tetragonal ZrV3Ru4 (P4/mmm) by AM05 (remark: doubtful: it includes the strain energy of another functional's geometry) → formation energy -0.23 eV per atom